- VMoO5 [P4/n], Te substituting for Mo, 1 in 4: PBEsol+DMFT largest persistent d-electron local moment in the paramagnet 0.326 μB, maximum instantaneous local moment of a d shell 1.531 μB
- rhombohedral Ru [#166], (0001) slab, film 10.7 angstroms in thickness: OFR2 density of states N(E) averaged over approximately E_F ± 0.2 eV 1.073 states/eV per atom
- cubic ZrRuRhGa [#216], Zr-site Hf, 1 in every 8 substituted: hybrid DFT (HSE06) density of states N(E) averaged over approximately E_F ± 0.4 eV 0.078 states/eV per atom
- Ti4AgAu5 [Cmmm]: DFT (PBEsol) computed E_gap 0.00 eV
- orthorhombic LaPt2Ge [#62], (100) slab, film 3.8 angstroms in thickness: hybrid DFT (HSE06) (remark: doubtful) density of states N(E) averaged over approximately E_F ± 0.2 eV 0.456 states/eV per atom
- Ca3PdAg2 [P4/mmm]: DFT (r2SCAN) cell length a 3.629 angstrom, cell length c 10.84 angstrom
- monoclinic Rb2CN2 [#12], C-site B, 1 in every 7 substituted: hybrid DFT (HSE06) cell length a 6.115 angstrom, b 6.032 angstrom, cell length c 6.092 angstrom, average distance from the impurity site to the 2 nearest atoms 1.333 angstrom, relative change in volume per atom 0.760 %
- Sc3RhNi2Sn3, (10-10) film, approximately 13 Å thick, indexed in the ordered unit cell, with Y on the outermost Sc sites: DFT (r2SCAN) workfunction 3.37 eV
- zinc-blende ZnSe [#216], Zn-site Ru, 1 in every 16 substituted: OFR2 (remark: doubtful: a missing or small moment may come from starting with too little spin, or none) net magnetic moment of the simulation cell (spin only) 2 μB, max. atomic spin moment m_s 1.367 μB
- monoclinic ZnSnO3 [#5]: hybrid DFT (HSE06) average volume per atom 16.8 Å³/atom
- ScCo4Sn2Ge4 [I-42m]: hybrid DFT (HSE06) computed E_gap 0.00 eV
- tetragonal Y2PtNiC [#123], neutral C-site vacancy, 30 atoms per supercell: DFT (PBEsol) density of states N(E) averaged over approximately E_F ± 0.4 eV 0.557 states/eV per atom
- NbNiGe [Pnma], (100) surface, 6.2 Å film: hybrid DFT (HSE06) workfunction 4.72 eV
- NiSnSb [Pmn21], (110) surface, 8.7 Å film: mBEEF (remark: doubtful: it includes the strain energy of another functional's geometry) surface energy γ 0.72 J m⁻²
- rhombohedral Cd6HgS6Se [#160], neutral S-site vacancy (site 1 of 6), 42 atoms per supercell: TPSSh computed largest eigenvalue gap in the neighborhood of the Fermi level 1.432 eV, computed energy gap between occupied and unoccupied states 1.432 eV
- TaNb2WS8 [Imm2], neutral Nb vacancy, 24-atom cell, from the pure elements: r²SCAN+D3(BJ) formation enthalpy 6.11 eV
- ScAg3Zn2 [P63/mmc], (10-10) surface, 7.7 Å film: DFT (PBEsol) density of states N(E) averaged over approximately E_F ± 0.2 eV 0.570 states/eV per atom
- trigonal Hf3S4Se2 [#157], neutral antisite S on the Se sublattice, supercell size: 27 atoms, reference: pure elements: rev-vdW-DF2 (remark: doubtful: it includes the strain energy of another functional's geometry) formation enthalpy -0.62 eV
- TiNbVIr [F-43m], (110) surface, 13.1 Å film: SOGGA (remark: doubtful: it includes the strain energy of another functional's geometry) surface energy γ 2.83 J m⁻²
- monoclinic Sc5S6 [#12], (010) slab, film 16.3 angstroms in thickness: DFT (PBEsol) surface energy γ 1.57 J m⁻²
- triclinic Sc3AuO6 [#2], (100) slab, film 9.6 angstroms in thickness: DFT (PBEsol) ionization energy 5.68 eV
- orthorhombic Hf2Zr5MoC4N4 [#42], pair in the close arrangement: DFT (r2SCAN) density of states N(E) averaged over approximately E_F ± 0.4 eV 0.252 states/eV per atom
- Cd3Se2Te [Fdd2], neutral Cd vacancy (site 2 of 3), 24-atom cell: hybrid DFT (HSE06) computed largest eigenvalue gap in the neighborhood of the Fermi level 1.451 eV, computed energy gap between occupied and unoccupied states 1.451 eV
- monoclinic ordered PbS0.4Se0.4Te0.2 [#8], Pb-site Sb (next to 3 S and 3 Se), 1 in every 15 substituted: MACE-MPA-0 (machine-learned potential) substitutional energy 0.96 eV
- tetragonal VW4Si3 [#140], (101) slab, film 8.6 angstroms in thickness: HISS density of states N(E) averaged over approximately E_F ± 0.2 eV 0.433 states/eV per atom
- hexagonal Mg6CoSn2 [#189], neutral antisite Sn on the Mg sublattice (8-fold site), 27 atoms per supercell: vdW-DF-cx density of states N(E) averaged over approximately E_F ± 0.4 eV 0.444 states/eV per atom, spin polarization near the Fermi level -1.95 %, net magnetic moment of the simulation cell (spin only) 0.312 μB, max. atomic spin moment m_s 0.164 μB
- tetragonal ordered RbLiS0.5Te0.5 [#99]: DFT (r2SCAN) elastic modulus C44 9.40 GPa, VRH Poisson's ratio 0.261, speed of sound (longitudinal, polycrystalline) 3.433 km s⁻¹, speed of sound (shear waves, polycrystal) 1.952 km s⁻¹, Debye temperature from elastic constants 212.6 K
- tetragonal Rb2CrCl4 [#139], (100) slab, film 7.4 angstroms in thickness: DFT (r2SCAN) max. atomic spin moment m_s 3.611 μB
- cubic Mg3Ga [#221], (111) slab, film 12.5 angstroms in thickness: r²SCAN+SOC computed E_gap 0.00 eV
- orthorhombic MgCuSb [#36], neutral antisite Mg on the Sb sublattice, supercell size: 24 atoms, reference: pure elements: hybrid DFT (HSE06) (remark: doubtful: it includes the strain energy of another functional's geometry) formation enthalpy 1.80 eV
- Hf2SnSe6 [C2/m], sheet, 2 layers: mBEEF ionization energy 6.33 eV
- cubic TiTaW2 [#216], (110) slab, film 11.2 angstroms in thickness: AM05 workfunction 4.20 eV